EAM (force field) gives Pt₆AgAu₅ (I4mm) a volume of 16 Å³/atom. LAK gives a wurtzite MgS(101̄0) slab (P6₃mc) (d_slab = 13.9 Å) an E_vac − E_VBM of 6.6 eV. DFT-PBE gives an ordered KCd₀.₅Zn₀.₅Bi(112̄0) slab (P6̄m2) (d_slab = 7.2 Å) an electron affinity χ of 3.5 eV. MACE-MPA-0 (machine-learned potential) gives the (100) surface of CdBiS2Br (C2/m) (13.2 Å film) a surface energy of 0.2 J m⁻². rev-vdW-DF2 predicts that an ordered Hf₀.₅Zr₀.₅N(001) slab (I4₁/amd) (d_slab = 9.1 Å) has a density of states within about 0.2 eV of the Fermi energy of 0.416 states/eV per atom. hybrid DFT (HSE06) gives ordered GeS₀.₂₅Se₀.₂₅Te₀.₅ (P2₁/m) a calculated minimum direct band gap of 0.837 eV. vdW-DF gives HfNiSi₂ (Pmn2₁) (remark: doubtful: it includes the strain energy of another functional's geometry) an E_f of -0.3 eV/atom. DFT-PBEsol gives a neutral vacant N site (site 3 of 3) in Hf₂Zr₂N₃ (R3m) (supercell of 28 atoms) a mean radial displacement of the defect's first coordination shell (positive outward) of 0.037 Å and a maximum host-atom displacement of 0.067 Å.